- Cu2RuCl6 (R-3): r²SCAN+rVV10 calculated band gap 0.00 eV
- RbV$_{3}$O$_{8}$ (P2$_{1}$/m, monoclinic), (011)-oriented surface, top layer O, then O and O: r²SCAN vertical relaxation of surface oxygen (negative towards the centre of the slab) 0.06 angstrom
- NbS2ICl (P-1): r²SCAN+rVV10 energy cost of exfoliation per unit area (ΔE$_{exf}$) 14.9 meV Å⁻², exfoliation energy per atom 57 meV atom⁻¹, monolayer ionization potential 5.78 eV
- Sr$_{2}$Si$_{5}$N$_{8}$ (Pmn2$_{1}$, orthorhombic): r²SCAN distance to the convex hull 0.0 meV atom⁻¹, crystal binding energy relative to isolated atoms 5.74 eV atom⁻¹, mass density 3.90 g/cm^3
- YBiO$_{4}$ (P2/c, monoclinic), (001)-oriented surface, top layer half a layer of O, then half a layer of O, O and YBi: r²SCAN specific surface energy 1.32 J m⁻²
- Mg$_{2}$SnGeN$_{4}$ (Pmn2$_{1}$, orthorhombic), (110)-oriented surface, top layer GeN, then MgN: r²SCAN vertical relaxation of surface germanium (negative towards the centre of the slab) -0.34 angstrom, vertical relaxation of surface nitrogen (negative towards the centre of the slab) 0.01 angstrom
- SrSb$_{2}$F$_{12}$ (P$\bar{1}$, triclinic), missing F atom, Wyckoff 2i, x = 0.44, y = 0.79, z = 0.09, growth conditions giving the defect its lowest formation energy: r²SCAN+rVV10 with HSE06 band edges (remark: further charges may be stable) formation energy ΔE$_{f}$ with the Fermi level at the center of the bandgap 0.69 eV
- CaAl$_{4}$S$_{7}$ (Pmn2$_{1}$, orthorhombic), Al on the Ca site: DD-RSH-CAM (+/0) defect level above the top of the valence band 2.80 eV, (+/0) defect level below the bottom of the conduction band 2.70 eV, (0/−) defect level above the top of the valence band 3.56 eV, (0/−) defect level below the bottom of the conduction band 1.94 eV
- Sc6GeS4 (Cmcm), (100) surface, ending in Sc6GeS4 over Sc6GeS4: r²SCAN isotropic part of the surface stress tensor (positive for tension) 0.3 N/m
- Sr$_{3}$InCrO$_{6}$ (R$\bar{3}$c, rhombohedral), neutral missing In atom, In-rich growth conditions: r²SCAN+U total magnetic moment change ΔM 1 Bohr magnetons
- CaN$_{2}$F$_{2}$ (C2/m, monoclinic), (10$\bar{2}$)-oriented surface, top layer NF, then Ca, from the bulk band edges: HSE ionisation energy 9.71 eV
- Bi2Ge2Se5 (P-3m1): r²SCAN+rVV10 calculated band gap energy E$_{g}$ of the free-standing monolayer 0.85 eV, calculated minimum direct band gap of the monolayer 0.92 eV, calculated E$_{g}$ (monolayer, with SOC) 0.50 eV
- K5Y2Si4O13F (P21/m), P on Si's site, site 2e at 0.21 0.25 0.08: DD-RSH-CAM (+/−) defect level above the top of the valence band 6.76 eV, (+/−) defect level below the bottom of the conduction band 1.88 eV
- Ge(SO$_{3}$)$_{2}$ (P2$_{1}$/c, monoclinic), (001)-oriented surface, top layer half a layer of O, then S, O, O, Ge, O, O, S and 2 O, from the bulk band edges: r²SCAN ionisation energy 8.90 eV
- Zr$_{3}$GeO$_{8}$ (I$\bar{4}$2m, tetragonal), missing O atom, crystallographic site 8i, (x, y, z) = (0.21, 0.21, 0.41): r²SCAN with HSE06 band edges (remark: further charges may be stable) number of unpaired electrons in the +2 charge state 0.00, number of unpaired electrons in the 0 charge state 0.00, number of unpaired electrons in the -1 charge state 1, number of unpaired electrons in the -2 charge state 0.00
- silicon carbide (SiC) (P6$_{3}$mc, hexagonal), interstitial Ar diffusion, 4H, net charge 0: r²SCAN (remark: At the highest saddle the closed shell isn't the lowest electronic state) migration barrier in the (0 0 1) plane 2.15 eV, activation barrier for 3D migration (upper bound) 3.19 eV